Calculated properties

Experiment gives CeZn5 (P6/mmm) a = 5.42, c = 4.17 Å (hexagonal). At the DFT-PBEsol level, CeZn5 (#191) shows a unit cell dimension a of 5.269 Å and a length of lattice vector c of 4.186 Å.

At the hybrid DFT (HSE06) level, In5AlP6 (#6) shows a unit cell dimension a of 7.137 Å, a lattice parameter b of 4.118 Å, a length of lattice vector c of 10.09 Å, a ρ of 4.406 g/cm3, a mean distance to the closest neighbouring atom of 2.488 Å and a mean Al–neighbor distance (4 nearest neighbors) of 2.415 Å.

At the DFT (r2SCAN) level, a gold substitutional on lead (AuPb) (site 3 of 3) in Pb3Hf2SnO9 (#156) (sublattice concentration 1/9) shows a unit cell dimension a of 5.800 Å, a length of lattice vector c of 7.216 Å, an average distance from the dopant site to its 3 nearest neighbors of 2.156 Å and a per-atom volume change ΔV/V0 of -0.698 %.

At the hybrid DFT (HSE06) level, ordered Ga0.4Al0.6Sb (#119) shows a unit cell dimension a of 4.358 Å, a length of lattice vector c of 30.73 Å, a ρ of 4.717 g/cm3, a mean distance to the closest neighbouring atom of 2.666 Å and a smallest interatomic separation of 2.661 Å.